Calculated properties

A Ga atom (bonded to 4 O; 3.92 Å from the defect) at an O vacancy with one H 2.6 Å away (charge -1; as H on metal; the missing O was bonded to 4 Zn; the metals nearest to the vacant site are Zn at 1.5 Å, Zn at 1.6 Å, Zn at 1.8 Å, Zn at 2.1 Å and Zn at 3.5 Å) in a-GaZnO (Ga:Zn = 1:2) was studied in LAK on r2SCAN geometries (remark: such values missed their lab check; a learned potential made the glass; metals trap two of the electrons, and in HSE06 such forms are almost never as stable as charge +1; the sign means little, as η is near 1), where its quadrupole interaction constant C_Q of the ⁷¹Ga nucleus equals 13.0 MHz.

A Ga atom (bonded to 5 O; to 4 O without the defect; 3.91 Å from the defect) at interstitial H (charge -1; as a hydroxyl; nearest metals Ga at 2.4 Å, Zn at 2.5 Å, Ga at 2.7 Å, Zn at 2.8 Å and Ga at 2.9 Å) in amorphous Ga-Zn oxide (Ga:Zn = 2:1) was studied in r²SCAN (remark: such values missed their lab check; a learned potential made the glass; metals trap two of the electrons; includes a lasting rearrangement of the glass), where its quadrupole interaction constant C_Q of the ⁷¹Ga nucleus equals 12.1 MHz and its η$_{Q}$ equals 0.32.

A Ga atom (bonded to 4 O; 3.87 Å from the defect) at interstitial H (charge -1; as H on metal; nearest metals Ga at 1.5 Å, In at 2.3 Å, Ga at 2.3 Å, Ga at 3.5 Å and Ga at 3.5 Å) in amorphous In-Ga oxide (In:Ga = 1:5) was studied in LAK on r2SCAN geometries (remark: such values missed their lab check; a learned potential made the glass; usually not the lowest form at this charge; includes a lasting rearrangement of the glass), where its quadrupole interaction constant C_Q of the ⁷¹Ga nucleus equals -28.3 MHz.

A Ga atom (neighbours O at 1.83, 1.83, 1.90 and 1.92 Å; nearest metal In at 3.22 Å; 2.23 Å from the defect) at interstitial H (charge +1; as a hydroxyl; nearest metals Ga at 2.2 Å, Ga at 2.5 Å, In at 2.7 Å, In at 2.8 Å and Ga at 2.8 Å) in a-InGaO (In:Ga = 2:1) was studied in HSE06 on r2SCAN geometries (remark: such values missed their lab check; a learned potential made the glass), where its quadrupole interaction constant C_Q of the ⁷¹Ga nucleus equals -17.0 MHz and its η$_{Q}$ equals 0.75.

A Ga atom (bonded to 4 O at 1.83 to 1.89 Å) (the 2nd highest in coupling of 3 such) in amorphous In-Ga-Zn-O (In:Ga:Zn = 1:3:6) (no defects, quench #5) was studied in r2SCAN with semicore states (remark: such values missed their lab check; a learned potential made the glass), where its quadrupole interaction constant C_Q of the ⁷¹Ga nucleus equals 13.3 MHz.

A Ga atom (neighbours O at 1.81, 1.82, 1.83 and 1.89 Å; nearest metal Ga at 3.14 Å; 2.42 Å from the defect) at interstitial H (charge +1; as a hydroxyl; nearest metals Ga at 2.4 Å, Ga at 2.4 Å, Ga at 2.8 Å, Ga at 3.0 Å and Ga at 3.1 Å) in a-GaZnO (Ga:Zn = 5:1) was studied in r²SCAN (remark: such values missed their lab check; a learned potential made the glass), where its quadrupole interaction constant C_Q of the ⁷¹Ga nucleus equals 14.8 MHz and its η$_{Q}$ equals 0.71.

Within HSE06 on r2SCAN geometries, a Ga atom (bonded to 5 O; to 4 O without the defect; 3.47 Å from the defect) at interstitial H (charge +1; as a hydroxyl; nearest metals Ga at 2.4 Å, Zn at 2.5 Å, Ga at 3.2 Å, Ga at 3.3 Å and In at 3.4 Å) in a-InGaZnO$_{4}$ (cooling rate 270 K/ps) (remark: such values missed their lab check; a learned potential made the glass) is found to have a quadrupole interaction constant C_Q of the ⁷¹Ga nucleus of -6.4 MHz.

A Ga atom (bonded to 4 O; 2.59 Å from the defect) at interstitial H (charge +1; as a hydroxyl; nearest metals Ga at 2.4 Å, Ga at 2.6 Å, In at 2.7 Å, Ga at 2.8 Å and Ga at 3.0 Å) in amorphous In-Ga-Zn-O (In:Ga:Zn = 2:3:1) was studied in LAK on r2SCAN geometries (remark: such values missed their lab check; a learned potential made the glass), where its quadrupole interaction constant C_Q of the ⁷¹Ga nucleus equals 20.0 MHz.

Within r2SCAN with semicore states, a Ga atom (bonded to 4 O at 1.84 to 1.96 Å) in amorphous Ga2O3 (defect-free, quenched sample 5) (remark: such values missed their lab check; a learned potential made the glass) is found to have a quadrupole interaction constant C_Q of the ⁷¹Ga nucleus of 18.2 MHz.

A Ga atom (bonded to 5 O; to 4 O without the defect; 3.90 Å from the defect) at an O vacancy holding two H (charge +2; as one H on metal and a hydroxyl; the missing O was bonded to 1 In, 1 Ga and 1 Zn; nearest metals Ga at 2.0 Å, In at 2.2 Å, Zn at 2.2 Å, Ga at 3.2 Å and Ga at 3.8 Å) in amorphous In-Ga-Zn-O (In:Ga:Zn = 1:4:1) was studied in r²SCAN (remark: such values missed their lab check; a learned potential made the glass), where its quadrupole interaction constant C_Q of the ⁷¹Ga nucleus equals -26.1 MHz and its η$_{Q}$ equals 0.79.

Within LAK on r2SCAN geometries, a Ga atom (bonded to 4 O; 3.61 Å from the defect) at an O vacancy (charge 0; the missing O was bonded to 3 In and 1 Ga; nearest metals Ga at 1.6 Å, In at 2.1 Å, In at 2.6 Å, In at 2.6 Å and Ga at 3.6 Å) in a-InGaO (In:Ga = 1:1) (remark: such values missed their lab check; a learned potential made the glass) is found to have a quadrupole interaction constant C_Q of the ⁷¹Ga nucleus of 15.6 MHz.

Within LAK on r2SCAN geometries, a Ga atom (bonded to 4 O at 1.85 to 1.90 Å) in a-InGaO (In:Ga = 3:1) (no defects, quench #8) (remark: such values missed their lab check; a learned potential made the glass) is found to have a quadrupole interaction constant C_Q of the ⁷¹Ga nucleus of 21.5 MHz.